CsLaO4Si [P212121] by DFT-r2SCAN → magnetic moment 0.00 μB/atom
MgMnO8Ti3Zn [R3m] by DFT-r2SCAN → magnetic moment 0.21 μB/atom
Au3Sb4Y3 [I-43d] by DFT-r2SCAN → magnetic moment 0.00 μB/atom
CuPd2Sn4 [R-3m] by DFT-r2SCAN → magnetic moment 0.00 μB/atom